Calculated properties

the gas-phase reaction [CaI2]2 → 2 CaI2
functional: r²SCAN-D4//PBE0-D3(BJ)
remark: not checked against measurements
enthalpy change of dissociation at 298 K: 192.1 kJ/mol

alpha-Al2O3 (R-3c), interstitial O next to interstitial O, charge +2, spin 1, about C1 symmetry, nucleus: Al with 6 O at 1.83 to 2.00 Å, 1.86 Å from the atom with the most spin
functional: PBEsol on HSE06 geometries
remark: the isotropic part lacks core polarization
²⁷Al isotropic hyperfine coupling constant: -6.71 MHz
b(²⁷Al) = (A_∥ − A_iso)/2: 0.59 MHz

Cu (Fm-3m), (310)-oriented surface, 15.8 Å slab, relaxed in the 1×1 cell, cut between atomic planes 0.56 Å apart, for the Cu atom 2.13 Å below the outermost atom
functional: r2SCAN
out-of-plane displacement Δz from the bulk site (positive outward): -0.02 Å
in-plane displacement from the bulk position: 0.02 Å
partial charge from Bader analysis: 0.02 e
minimum Cu-Cu distance: 2.407 Å

methyl-functionalized amorphous SiO2 (model of SiOCH) with 2.8 Si-CH3/nm² and 1.4 OH/nm², reaction butanal → C4H8O(CH3)* (in which the surface's Si-C bond parts, with what it took from the surface in brackets), 1.45 nm² cell
functional: ωB97M-V//r²SCAN+rVV10
remark: r2SCAN+rVV10 missed its lab check on barriers; one patch of a glass that a learned potential made; the slab may have a lower form
energy barrier with respect to the adsorbed state: 2.83 eV
apparent activation energy relative to the separated reactants: 1.96 eV

gas-phase dissociative electron attachment e⁻ + SiMe(SiH3) → Si(SiH3) + CH3⁻
functional: ωB97M-V//ωB97X-D3(BJ)
remark: not checked against measurements
reaction threshold energy from thermochemistry at 0 K: 3.07 eV

amorphous InGaZnO4 (cooled at 270 K/ps), Zn atom (bonded to 3 O; to 4 O without the defect; 2.68 Å from the defect) at an O vacancy (charge +2; the missing O was bonded to 1 In and 2 Zn; nearest metals Zn at 2.6 Å, Zn at 2.7 Å, In at 3.1 Å, Zn at 3.5 Å and Ga at 3.6 Å)
functional: HSE06 on r²SCAN geometries
remark: such values missed their lab check; a learned potential made the glass; includes a lasting rearrangement of the glass
⁶⁷Zn NMR quadrupolar coupling parameter C_Q: 53.0 MHz

amorphous phase of In-Ga-Zn-O with 2:1:2 cation stoichiometry, O atom (neighbours Zn at 1.94 Å (which has 4 O), Zn at 2.05 Å (4 O), In at 2.15 Å (6 O), In at 2.21 Å (5 O)), defect-free, quenched sample 4, 1 eV broadening, energy scale calibrated to ZnO's measured peak
functional: LAK with a full core hole on r²SCAN geometries
remark: such values missed their lab check; a learned potential made the glass
O K-edge absorption threshold (taken at a cross-section of 0.25 Mb): 531.68 eV
absorption-weighted mean photon energy ⟨E⟩ at the O K edge from 528 to 548 eV: 538.40 eV
energy of the 1st of 2 peaks in the oxygen K-edge X-ray absorption spectrum: 533.3 eV
O K-edge absorption peak energy (2nd of 2 peaks): 536.1 eV

polar Pca2₁ phase of Hf0.5Zr0.5O2 with 6.25 cat.% Sc and compensating vacancies on 1.56% of O sites, (001) film at 0% biaxial strain, one quasi-random Hf15Zr15Sc2O63 cell, lowest unconstrained path found for polarization reversal in 32 formula units
functional: r2SCAN
remark: not checked against measurements; the path passes a structure below both polar states
transition-state energy for polarization switching, relative to the initial polar state: 32.5 meV per formula unit

AlN in the flat-layer P6_3/mmc-type hexagonal structure (planarity imposed), cation sites 18.8% occupied by Ge and 6.25% vacant for charge neutrality, stress-free, one quasi-random Al36Ge9N48 cell
functional: r2SCAN
remark: the same calculation in HSE06 missed its lab check
calculated VBM–CBM gap (counting any defect levels): 2.72 eV

amorphous HfO2 film surface with an areal OH density of 6.7/nm², reaction Ru(tmm)(CO)3 → Ru(tmm)(CO)2* + CO (Ru(tmm)(CO)3 = tricarbonyl(trimethylenemethane)ruthenium) at a full inhibitor layer of butylphosphonic acid (bound by BuPO3H2 + OH* → PC4H10O3* + H2O; 3.3 per nm²), 1.19 nm² cell, gas at 10 Pa
functional: transition-state theory on HSE06-D3(BJ)//r²SCAN+rVV10
remark: not checked against measurements; a higher saddle may lie on the way; an unconfirmed saddle; an upper limit; one patch of a glass that a learned potential made; with estimated vibrations
lg(k/s⁻¹) for the reaction starting from the adsorbed state, 250 °C: -19.3

perovskite SrTiO3 with 3 Ba for Sr in 4 formula units, lowest arrangement found, (001) film at +1% biaxial strain, space group Pmm2, pseudocubic axes a ≤ b
functional: LDA
remark: not checked against measurements; for one orientation of the dopants; omits the quantum motion that keeps real SrTiO3 non-polar; includes local shifts around the defects
mean polar displacement Δ_Ti along a: 0.102 Å
average b-axis polar displacement of titanium atoms: 0.102 Å
average Ti polar off-centering along c: 0.000 Å

unsaturated bond on a Si atom bonded to three O atoms, close to the interface of SiO2 on Si0.75Ge0.25(110) strained to match Si, 4.3 Å into the amorphous SiO2 from interface 2, total charge 0, reaction: Si• + H2O → Si-OH + H
functional: r²SCAN+rVV10
remark: one path at one site in one model; an end point may not be fully relaxed; not checked against measurements
barrier for the forward reaction: 0.13 eV
reverse activation energy: 0.75 eV
ΔE = E_final − E_initial: -0.62 eV

CH3CH(CH2)CH3 on the Al/Ir-terminated (110) surface of IrAl
functional: r²SCAN+rVV10//rev-vdW-DF2
remark: the same calculation in rev-vdW-DF2 missed its lab check
reaction energy of formation from gaseous CH4 and gaseous H2: 2.30 eV

gas-phase conversion of RhF6 to Rh(NH2NH)F5 via protonolysis by N2H4 with release of HF
functional: ωB97M-V//ωB97X-D3(BJ)
quantum tunnelling correction factor at 100 °C from the Eckart model for the highest transition state: 1
quantum tunnelling correction factor at 200 °C from the Eckart model for the highest transition state: 1
quantum tunnelling correction factor at 300 °C from the Eckart model for the highest transition state: 1
quantum tunnelling correction factor at 400 °C from the Eckart model for the highest transition state: 1

bare germanium (001) wafer surface, 2×1 reconstructed, reaction BH3(g) → BH2* + H* (dissociative adsorption) at the two atoms of one dimer (bare Ge and bare Ge), 2.56 nm² cell
functional: r²SCAN+rVV10
remark: not checked against measurements
pre-reaction adsorption energy, negative when bound: -1.48 eV

a-In-Ga-O (cation ratio In:Ga = 3:1), Ga atom (bonded to 5 O; 2.69 Å from the defect) at an O vacancy holding one H (charge -1; as H on metal; the missing O was bonded to 3 In and 1 Ga; nearest metals Ga at 1.3 Å, In at 1.7 Å, In at 2.6 Å, In at 2.6 Å and In at 3.7 Å)
functional: LAK on r²SCAN geometries
remark: such values missed their lab check; a learned potential made the glass; metals trap two of the electrons, and in HSE06 such forms are almost never as stable as charge +1; the sign means little, as η is near 1
C_Q(⁷¹Ga): 15.7 MHz